Calculations on SrSnO3 in No. 167 with r2SCAN meta-GGA yield a formation energy per atom of -2.48 eV atom⁻¹. Calculations on Ta4CS5 in No. 12 with MS1 (remark: doubtful: it includes the strain energy of another functional's geometry) yield a formation energy per atom of -0.91 eV atom⁻¹. Calculations on a sheet of CoSe2 in No. 164 (1 layer) with TM (remark: doubtful: it includes the strain energy of another functional's geometry) yield a formation energy per atom of -0.26 eV atom⁻¹. With GGA-PBEsol, we obtain for TiCr3CuTe8 in No. 160 a formation energy per atom of -0.26 eV atom⁻¹.